First-principles data

Calculations on polar o-Hf₀.₅Zr₀.₅O₂ with 6.25% of the cations replaced by Sn (epitaxial constraint: polar phase (001), biaxial strain -2%, orientation of lowest energy for this phase, 1 SQS, Hf₁₅Zr₁₅Sn₂O₆₄) with HSE06 on r²SCAN+rVV10 geometries (remark: not checked against measurements) yield a calculated electronic band gap (counting any defect levels) of 5.45 eV.